First-principles data

polycrystalline CsCl-type IrAl interconnect with a 1 nm non-conducting liner, trench twice as deep as wide, 295 K, diffuse walls, no grain boundaries / LAK + a Boltzmann-Landauer line model (remark: not checked against measurements; some of the line model's inputs missed their lab checks) / resistance per length, 12 nm wide trench 1080 Ω/μm
hexagonal Ni₂S₆Ta₉ (#189), r2SCAN-relaxed structure / r²SCAN+SOC + Boltzmann transport with a constant mean free path (remark: not checked against measurements) / transverse orbital magnetoresistance Δρ/ρ at Bλ = 100 T nm (averaged over three axes) 3.8 % / transverse orbital magnetoresistance Δρ/ρ at Bλ = 1000 T nm (averaged over three axes) 64 % / longitudinal orbital magnetoresistance Δρ/ρ at Bℓ = 100 T nm, averaged over three axes 1.6 % / longitudinal orbital magnetoresistance Δρ/ρ at Bℓ = 1000 T nm, averaged over three axes 16 %
bare Ru(0001), reaction Hf(NMe2)4 → C8H23HfN4* + H* (by C-H scission; Hf(NMe2)4 = tetrakis(dimethylamido)hafnium) at a full inhibitor layer of trimethylamine (bound by NMe3 → C3H8N* + ½ H2; 3.2 per nm²), less one molecule per cell,, 1.57 nm² cell, gas at 10 Pa / transition-state theory on rev-vdW-DF2//r²SCAN+rVV10 (remark: not checked against measurements; assumes that the H is carried off; with estimated vibrations) / log10 of the site-normalised net rate (s⁻¹) at 150 °C, parallel reactions not considered -4.2 / log10 of the site-normalised net rate (s⁻¹) at 250 °C, parallel reactions not considered -4.7 / log10 of the site-normalised net rate (s⁻¹) at 350 °C, parallel reactions not considered -5.0
clean 2×1-reconstructed Si(001) surface with one C atom at the nearest like surface site to which the reaction site is not bonded, reaction GeH4(g) → GeH3* + H* (dissociative adsorption) at the two atoms of one dimer (bare Si and bare Si), 2.36 nm² surface cell / transition-state theory on r²SCAN+rVV10 (remark: this method missed its lab check on barriers) / log10(rate/s⁻¹) per free site from the gas at 1 Torr, 400 °C 3.6 / log10(rate/s⁻¹) per free site from the gas at 1 Torr, 600 °C 3.5 / log10(rate/s⁻¹) per free site from the gas at 1 Torr, 800 °C 3.5 / log10(rate/s⁻¹) per free site from the gas at 1 Torr, 1000 °C 3.5 / log10 of the rate constant in s⁻¹ from the adsorbed state at 400 °C 10.2 / log10 of the rate constant in s⁻¹ from the adsorbed state at 600 °C 10.7
an isolated pair of neutral F and S atoms, lowest electronic state found, relative to the separate atoms / scalar-relativistic PBE0 (remark: not checked against measurements) / interaction energy at a separation of 0.35 Å 951.3 eV / interaction energy at a separation of 0.4 Å 682.7 eV / interaction energy at a separation of 0.45 Å 508.9 eV / interaction energy at a separation of 0.5 Å 391.9 eV / interaction energy at a separation of 0.6 Å 237.4 eV / interaction energy at a separation of 0.7 Å 132.2 eV
amorphous InGaZnO4 with 6.9 OH per nm², O atom (bonded to H and C; accepting an H bond from O, donating an H bond to O) of intact adsorbed HCOOH, coverage 0.86 per nm² / r²SCAN ΔSCF on r²SCAN+rVV10 geometries (remark: not checked against measurements; one small patch, and a learned potential made the glass; the surface is metastable, as it has a lower form) / O 1s CLS vs. gaseous HCOOH (O site bonded to H and C) -2.51 eV / initial-state part of the O 1s shift (relative to O bonded to H and C in gaseous HCOOH) -0.49 eV / final-state (screening) part of the O 1s shift (relative to O bonded to H and C in gaseous HCOOH) -2.02 eV
reaction Ni(acac)* → Ni(CH3C(O)CHC(CH2)O)* + H* on Ni/Si-terminated NiSi(111), acac: acetylacetonate / rev-vdW-DF2 (remark: the barrier may be far too high, as the path may not begin at the reactant's lowest pose) / d(C–H) at the transition state for the bond being cleaved 1.69 Å / abs(ν_imag) at the TS, rigid slab 608 cm⁻¹ / q_Bader(ads) at the TS -1.68 e / ZPVE correction to the forward barrier height -0.14 eV
a-InGaZnO (In:Ga:Zn = 2:3:1), O atom (bonded to 2 Ga and 1 Zn; 3.97 Å from the defect) at interstitial H (charge +1; as a hydroxyl; nearest metals Ga at 2.4 Å, Ga at 2.5 Å, Ga at 2.8 Å, Ga at 2.8 Å and In at 3.2 Å) / HSE06 on r²SCAN geometries (remark: such values missed their lab check; a learned potential made the glass) / C_Q(¹⁷O) 4.02 MHz